Computed values

Calculations on Zn2GeSiP4 (I-4, No. 82) with r2SCAN yield a magnetic moment of 0.00 μB/atom. With r2SCAN, we obtain for Cu2MgGeTe4 (I-42m) a magnetic moment of 0.00 μB/atom. With r2SCAN+U, we obtain for Ba2Ag2VF12 (P-1, No. 2) a magnetic moment of 0.00 μB/atom. Calculations on the BaCaP4O12 (012) surface (P21/c, No. 14) with r2SCAN+rVV10 yield an ionization potential of 6.08 eV. With r2SCAN+DMFT at 600 K with a fixed double counting, we obtain for CrSi (P213) a magnetic ions' share of the states at the poorer edge of the gap by DMFT, taken as 0 if there is no gap or a wide band sets it of 0.00 %. Calculations on Mo2Si (I4/mcm, No. 140) with r2SCAN yield a formation energy of -0.32 eV/atom. With r2SCAN, we obtain for Sr3NpO6 (R-3, No. 148) a bulk modulus of 92 GPa. Calculations on Al4GeO8 (C2/m, No. 12) with r2SCAN yield a formation energy of -2.97 eV/atom.